{"compound": "CaCuGe", "space_group": "P6_3/mmc, No. 194", "method": "r2SCAN", "absorption of a small sphere in water (400 to 700 nm) [μm²/μm³]": 31, "absorption of a small sphere in water (700 to 1350 nm) [μm²/μm³]": 6.6}
{"compound": "Mg2Pd6Te", "space_group": "P-62m, No. 189", "method": "r2SCAN", "absorption of a small sphere in water (400 to 700 nm) [μm²/μm³]": 22, "absorption of a small sphere in water (700 to 1350 nm) [μm²/μm³]": 4.1}
{"compound": "Y2ScMg", "space_group": "Imm2, No. 44", "method": "r2SCAN", "absorption of a small sphere in water (400 to 700 nm) [μm²/μm³]": 22, "absorption of a small sphere in water (700 to 1350 nm) [μm²/μm³]": 6.7}
{"compound": "Ta5Nb2W5", "space_group": "C2/m, No. 12", "method": "r2SCAN", "absorption of a small sphere in water (400 to 700 nm) [μm²/μm³]": 12, "absorption of a small sphere in water (700 to 1350 nm) [μm²/μm³]": 5.1}
{"compound": "CuGa", "space_group": "P6/mmm, No. 191", "method": "r2SCAN", "absorption of a small sphere in water (400 to 700 nm) [μm²/μm³]": 12, "absorption of a small sphere in water (700 to 1350 nm) [μm²/μm³]": 3.2}
{"compound": "LaNi5Ge3", "space_group": "Cmcm, No. 63", "method": "r2SCAN", "absorption of a small sphere in water (400 to 700 nm) [μm²/μm³]": 20, "absorption of a small sphere in water (700 to 1350 nm) [μm²/μm³]": 5.3}
{"compound": "CaPdZn", "space_group": "P-62m, No. 189", "method": "r2SCAN", "absorption of a small sphere in water (400 to 700 nm) [μm²/μm³]": 31, "absorption of a small sphere in water (700 to 1350 nm) [μm²/μm³]": 3.8}
{"compound": "Zr3NiIrPtAl3", "space_group": "P-6, No. 174", "method": "r2SCAN", "absorption of a small sphere in water (400 to 700 nm) [μm²/μm³]": 13, "absorption of a small sphere in water (700 to 1350 nm) [μm²/μm³]": 3.9}
{"compound": "MnCo2As", "space_group": "Fm-3m", "method": "r2SCAN", "absorption of a small sphere in water (400 to 700 nm) [μm²/μm³]": 6.4, "absorption of a small sphere in water (700 to 1350 nm) [μm²/μm³]": 8.3}
{"compound": "Y2PdSn3", "space_group": "Cm, No. 8", "method": "r2SCAN", "absorption of a small sphere in water (400 to 700 nm) [μm²/μm³]": 14, "absorption of a small sphere in water (700 to 1350 nm) [μm²/μm³]": 5.5}
{"compound": "ZrNiZn2", "space_group": "Pmmn, No. 59", "method": "r2SCAN", "absorption of a small sphere in water (400 to 700 nm) [μm²/μm³]": 20, "absorption of a small sphere in water (700 to 1350 nm) [μm²/μm³]": 5.6}
{"compound": "RhPdGe", "space_group": "F-43m, No. 216", "method": "r2SCAN", "absorption of a small sphere in water (400 to 700 nm) [μm²/μm³]": 18, "absorption of a small sphere in water (700 to 1350 nm) [μm²/μm³]": 6.7}
{"compound": "La2Mg3Ag4", "space_group": "Cmce, No. 64", "method": "r2SCAN", "absorption of a small sphere in water (400 to 700 nm) [μm²/μm³]": 25, "absorption of a small sphere in water (700 to 1350 nm) [μm²/μm³]": 4.2}
{"compound": "Ta2VC2", "space_group": "C2/m, No. 12", "method": "r2SCAN", "absorption of a small sphere in water (400 to 700 nm) [μm²/μm³]": 13, "absorption of a small sphere in water (700 to 1350 nm) [μm²/μm³]": 5.2}
{"compound": "Yb4As3", "space_group": "I-43d, No. 220", "method": "r2SCAN", "absorption of a small sphere in water (400 to 700 nm) [μm²/μm³]": 8.4, "absorption of a small sphere in water (700 to 1350 nm) [μm²/μm³]": 3.9}
{"compound": "YSc2HfRh4", "space_group": "R-3m, No. 166", "method": "r2SCAN", "absorption of a small sphere in water (400 to 700 nm) [μm²/μm³]": 20, "absorption of a small sphere in water (700 to 1350 nm) [μm²/μm³]": 7.7}